DFT results

Q: What does r2SCAN give for Ag at the Σ9 (111)/(-1-15)[1-10] asymmetric tilt grain boundary in fcc Cu (areal solute density 1.0 atoms/nm²) (remark: this method missed its lab check; a lower structure may exist)?
A: The segregation energy from its most stable site in bulk Cu (negative if bound) (most stable site) is -0.44 eV.